Computed values

Crystal  Case  Method  Result
In-Y co-doped wurtzite AlN with 8.33% In and 8.33% Y on the cation sites  zero stress, one Al40In4Y4N48 special quasirandom structure (SQS)  r²SCAN+rVV10  ECN of N 3.7; average bond length of N 1.921 Å
ZB GaN containing 12.5% zinc and 4.17% molybdenum (cation basis)  zero stress, one Ga40Zn6Mo2N48 special quasirandom structure (SQS)  r²SCAN+rVV10  ECN of N 3.9; average bond length of N 1.947 Å
wurtzite AlN with In on 12.5% of the cation sites and Y on 12.5% of the cation sites  stress-free, one quasi-random Al36In6Y6N48 cell  r²SCAN+rVV10  ECN of N 3.6; average bond length of N 1.938 Å
ZB AlN containing 8.33% zinc and 4.17% tantalum (cation basis)  zero stress, one Al42Zn4Ta2N48 special quasirandom structure (SQS)  r²SCAN+rVV10  ECN of N 3.9; average bond length of N 1.900 Å
magnesium and tantalum co-doped AlN, hexagonal BN-like polymorph with planarity enforced, 16.7% and 8.33% of cation sites respectively  lattice-matched in plane to wurtzite (0001), biaxially strained by -2%, one SQS supercell (Al36Mg8Ta4N48)  r²SCAN+rVV10  ECN of N 3.4; average bond length of N 1.821 Å
layered hexagonal Al0.67Sc0.33N (layers constrained to be planar) doped with 12.5% Be on the cation sublattice and charge-compensated by 4.17% vacancies on the N sublattice  zero stress, one Al26Sc16Be6N46 special quasirandom structure (SQS)  r²SCAN+rVV10  ECN of N 4.2; average bond length of N 1.969 Å
layered hexagonal (held flat) AlN with Be on 16.7% of the cation sites and Hf on 16.7% of the cation sites  stress-free, one quasi-random Al32Be8Hf8N48 cell  r²SCAN+rVV10  ECN of N 4.1; average bond length of N 1.939 Å
rock salt Al0.75Sc0.25N with Ga on 33.3% of the cation sites  stress-free, one quasi-random Al20Ga16Sc12N48 cell  r²SCAN+rVV10  ECN of N 5.8; average bond length of N 2.103 Å
Ga0.75Sc0.25N with 2.08% cation-site La doping in the layered-hexagonal (h-BN-type) phase, layers held planar  zero stress, one Ga35Sc12LaN48 special quasirandom structure (SQS)  r²SCAN+rVV10  ECN of N 4.0; average bond length of N 2.021 Å
NaCl-type GaN with 8.33% Ca and 8.33% Hf substitution on the cation sublattice  zero stress, one Ga40Ca4Hf4N48 special quasirandom structure (SQS)  r²SCAN+rVV10  ECN of N 5.6; average bond length of N 2.130 Å
Zn-Ge co-doped wurtzite GaN with 8.33% Zn and 8.33% Ge on the cation sites  zero stress, one Ga40Zn4Ge4N48 special quasirandom structure (SQS)  r²SCAN+rVV10  ECN of N 3.9; average bond length of N 1.940 Å
ZB GaN containing 4.17% zinc and 4.17% titanium (cation basis)  zero stress, one Ga44Zn2Ti2N48 special quasirandom structure (SQS)  r²SCAN+rVV10  ECN of N 4.0; average bond length of N 1.946 Å
Sr-Zr co-doped wurtzite GaN with 25% Sr and 25% Zr on the cation sites  zero stress, one Ga24Sr12Zr12N48 special quasirandom structure (SQS)  r²SCAN+rVV10  ECN of N 3.1; average bond length of N 2.011 Å
Li-Ta co-doped wurtzite AlN with 12.5% Li and 12.5% Ta on the cation sites  zero stress, one Al36Li6Ta6N48 special quasirandom structure (SQS)  r²SCAN+rVV10  ECN of N 3.8; average bond length of N 1.910 Å
Al0.75Sc0.25N (wurtzite), Zr content 18.8% of cation sites, compensating cation vacancies 6.25% of cation sites  zero stress, one Al24Sc12Zr9N48 special quasirandom structure (SQS)  r²SCAN+rVV10  ECN of N 3.6; average bond length of N 1.986 Å
wurtzite AlN with Zn on 8.33% of the cation sites and Hf on 8.33% of the cation sites  (0001) film at +3% biaxial strain, one quasi-random Al40Zn4Hf4N48 cell  r²SCAN+rVV10  ECN of N 3.9; average bond length of N 1.938 Å
zinc blende GaN with Mg on 12.5% of the cation sites and Ti on 12.5% of the cation sites  stress-free, one quasi-random Ga36Mg6Ti6N48 cell  r²SCAN+rVV10  ECN of N 3.9; average bond length of N 1.954 Å
hafnium-doped zinc blende Al0.67Sc0.33N, 6.25% of cation sites, with vacancy compensation on 2.08% of cation sites  zero stress, one Al28Sc16Hf3N48 special quasirandom structure (SQS)  r²SCAN+rVV10  ECN of N 3.7; average bond length of N 1.962 Å
planar-constrained layered hexagonal phase of Al0.67Sc0.33N with 2.08% of the cations replaced by Mg and 2.08% of the anions by O  zero stress, one Al31Sc16MgN47O special quasirandom structure (SQS)  r²SCAN+rVV10  ECN of N 4.6; average bond length of N 2.015 Å; ECN of O 4.1; average bond length of O 2.032 Å
Mg-Hf co-doped wurtzite AlN with 8.33% Mg and 8.33% Hf on the cation sites  (0001) growth plane, 0% biaxial strain, disorder represented by a single quasi-random Al40Mg4Hf4N48 supercell  r²SCAN+rVV10  ECN of N 3.9; average bond length of N 1.914 Å
calcium and titanium co-doped GaN, hexagonal BN-like polymorph with planarity enforced, 8.33% and 8.33% of cation sites respectively  zero stress, one Ga40Ca4Ti4N48 special quasirandom structure (SQS)  r²SCAN+rVV10  ECN of N 3.7; average bond length of N 1.982 Å
ZB AlN containing 8.33% magnesium and 8.33% silicon (cation basis)  zero stress, one Al40Mg4Si4N48 special quasirandom structure (SQS)  r²SCAN+rVV10  ECN of N 3.9; average bond length of N 1.882 Å
wurtzite AlN with B on 8.33% of the cation sites and La on 8.33% of the cation sites  stress-free, one quasi-random Al40B4La4N48 cell  r²SCAN+rVV10  ECN of N 3.2; average bond length of N 1.826 Å
wurtzite Al0.67Sc0.33N with Be on 2.08% of the cation sites and O on 2.08% of the anion sites  stress-free, one quasi-random Al31Sc16BeN47O cell  r²SCAN+rVV10  ECN of N 3.8; average bond length of N 1.937 Å; ECN of O 3.2; average bond length of O 2.013 Å
ZB GaN containing 25% magnesium and 25% silicon (cation basis)  zero stress, one Ga24Mg12Si12N48 special quasirandom structure (SQS)  r²SCAN+rVV10  ECN of N 3.5; average bond length of N 1.886 Å
halite-type Al0.75Sc0.25N with gadolinium replacing 12.5% of the host cations  zero stress, one Al30Sc12Gd6N48 special quasirandom structure (SQS)  r²SCAN+rVV10  ECN of N 5.1; average bond length of N 2.101 Å
NaCl-type GaN with 33.3% Mg and 16.7% Ta substitution on the cation sublattice  zero stress, one Ga24Mg16Ta8N48 special quasirandom structure (SQS)  r²SCAN+rVV10  ECN of N 5.7; average bond length of N 2.132 Å
Sr-Hf co-doped wurtzite AlN with 4.17% Sr and 4.17% Hf on the cation sites  zero stress, one Al44Sr2Hf2N48 special quasirandom structure (SQS)  r²SCAN+rVV10  ECN of N 3.8; average bond length of N 1.904 Å
zinc blende AlN with Mg on 16.7% of the cation sites and Ti on 16.7% of the cation sites  stress-free, one quasi-random Al32Mg8Ti8N48 cell  r²SCAN+rVV10  ECN of N 3.9; average bond length of N 1.918 Å
zinc blende GaN with Li on 2.08% of the cation sites and Zr on 4.17% of the cation sites  stress-free, one quasi-random Ga45Zr2LiN48 cell  r²SCAN+rVV10  ECN of N 4.0; average bond length of N 1.952 Å
Y-substituted wurtzite Al0.67Sc0.33N (4.17% cation-site substitution)  zero stress, one Al30Sc16Y2N48 special quasirandom structure (SQS)  r²SCAN+rVV10  ECN of N 3.7; average bond length of N 1.957 Å
Mg-V co-doped wurtzite AlN with 25% Mg and 12.5% V on the cation sites  zero stress, one Al30Mg12V6N48 special quasirandom structure (SQS)  r²SCAN+rVV10  ECN of N 3.7; average bond length of N 1.903 Å